At the PBEsol level, ordered PbSn0.5Ge0.5Cl4 (Pm, No. 6) shows a harmonic mean of the directional hole effective masses of 2.333 m_0. According to PBE, ScCdInO4 (R3m, No. 160) has a harmonic mean of the directional hole effective masses of 2.083 m_0. At the PBE level, ordered Zn0.2Cd0.8Se (Cm, No. 8) shows a harmonic mean of the directional hole effective masses of 0.159 m_0. At the PBEsol level, ordered Cs0.5K0.5F (P4/mmm, No. 123) (remark: doubtful) shows a harmonic mean of the directional hole effective masses of 1.487 m_0. According to LDA, KRbTa2O6 (C2/m) (remark: doubtful) has a harmonic mean of the directional hole effective masses of 5.385 m_0. At the PBE level, an ultrathin sheet of AgCrP2Se6 (C2, No. 5) (2 layers) shows a harmonic mean of the directional hole effective masses of 1.037 m_0 and a maximum local spin moment of 3.102 μB. At the vdW-DF-cx level, an ultrathin sheet of ordered W0.5Mo0.5S1.5Se0.5 (Cm, No. 8) (2 layers) shows a harmonic mean of the directional hole effective masses of 1.020 m_0. At the PBE level, ordered Al0.25Ga0.75H3 (R-3m, No. 166) shows a harmonic mean of the directional hole effective masses of 0.467 m_0, a Hill shear modulus of 29.21 GPa, a Young's modulus (Voigt–Reuss–Hill average) of 66.99 GPa, a highest phonon frequency at q = 0 for the cell used in the calculation of 1742 cm⁻¹ and a mixing enthalpy with respect to Fd-3m AlH3 and Fd-3m GaH3 of 9.337 meV per atom.